At the hybrid DFT (HSE06) level, MnTiF$_6$ (P-1) ((010) biaxial strain, ε = -1%) (remark: doubtful) shows an electron effective mass of 4.85 m_e. According to DFT (r2SCAN), Nb$_2$Rh$_2$TlSb (I-42d) has an electron effective mass of 0.32 m_e. According to DFT (r2SCAN), Rb2CdTiO4 (I-4) has an electron effective mass of 0.63 m_e. At the DFT (r2SCAN) level, ordered Cd$_{0.5}$Zn$_{0.5}$Te (P-4m2) (+2% uniaxial deformation along [110]) shows an electron effective mass of 0.10 m_e. At the HSEsol+SOC level, monoclinic CsScH₂P₂O₈ (P2₁/c, no. 14) (+1.5% uniaxial strain parallel to [100]) (remark: doubtful: the result may have an error that comes from the set-up or the analysis) shows an electron effective mass of 1.58 m_e. At the DFT (r2SCAN) level, InGaS$_3$ (P6$_1$) shows an electron effective mass of 0.25 m_e. At the MS0 level, Cs$_2$NiBrCl$_5$ (I4mm) ((001) biaxial strain, ε = +1.2%) (remark: doubtful) shows an electron effective mass of 1.34 m_e. According to HSE06+D3(BJ), C12H14Cl2P2O8 (P-1) (remark: doubtful) has an electron effective mass of 2.63 m_e. At the rVV10 level, C$_4$F$_6$ (R-3m) (remark: doubtful) shows an electron effective mass of 6.83 m_e. At the mTASK level, C4H10 (P21/c) (at 1 GPa) (remark: doubtful) shows an electron effective mass of 1.99 m_e. According to BLYP, Rb$_2$SnSeTe (P2$_1$/m) has an electron effective mass of 0.38 m_e. At the GAM level, AuC$_2$N$_3$ (Cmcm) shows an electron effective mass of 0.33 m_e.